Computed values

crystal & space group & functional & remark & Pugh's ratio B/G & longitudinal sound velocity [km/s] & transverse elastic wave velocity vt [km/s] & mean sound velocity vm [km/s] & Debye temperature θD [K] & minimum phonon thermal conductivity [W m-1 K-1] \\
\hline
Al₃Ga₂La & C2/m, monoclinic & r2SCAN & metallic, and in good metals electrons carry most of the heat & 2.92 & 4.66 & 2.26 & 2.54 & 278 & 0.69 \\
Cr₃FeMn₂O₈ & R3̄m, rhombohedral & r2SCAN+U & - & 2.84 & 7.41 & 3.62 & 4.07 & 547 & 1.7 \\
Ba₂PdSi & R3m, rhombohedral & r2SCAN+rVV10 & metallic, and in good metals electrons carry most of the heat & 3.04 & 2.40 & 1.15 & 1.29 & 115 & 0.23 \\
K2NaTlO3 & P21/c & r2SCAN & - & 2.15 & 3.75 & 2.01 & 2.24 & 251 & 0.61 \\